{"compound": "(101) surface of α-cristobalite SiO2 with 4.9 F/nm²", "system": "etch step (*O)2SiF2 + F(g) → (*O)SiF3 + *O• (F• breaking the Si-O back bond, from the Si side; once the site has reacted with 1 HF), 1.63 nm² cell", "method": "transition-state theory on HSE06-D3(BJ)//r2SCAN+rVV10", "remark": "this method missed its lab check on barriers; a barrierless path may exist; a structure isn't fully relaxed; semilocal DFT tends to lower or remove radicals' barriers", "log10 of the pseudo-first-order rate constant in s⁻¹ per free site, from the gas at 1 Torr and 25 °C": 3.8, "log10 of the pseudo-first-order rate constant in s⁻¹ per free site, from the gas at 1 Torr and 250 °C": 3.9, "log10 of the pseudo-first-order rate constant in s⁻¹ per free site, from the gas at 1 Torr and 600 °C": 4.0}